DFT results

According to PET-OMat-S (machine-learned potential), AgNiBa₄O₈ (space group Cmmm, #65) (ε_[100] = +1%, uniaxial) has a strain energy of 0.555 meV per atom and an axial stress under uniaxial loading (tensile positive) of 1.108 GPa.
According to SCAN+rVV10, Rh4NiCu (space group P3m1) (-0.8% uniaxial strain along [0001]) has a computed band-gap energy of 0.00 eV.
At the vdW-DF2 level, InAl₄P₂Sb₃ (space group Imm2, #44) shows a harmonic mean of the directional hole effective masses of 0.120 m₀.
At the HSE06 hybrid DFT level, Sc2RuAlO6 (space group R-3) shows a computed band-gap energy of 2.17 eV.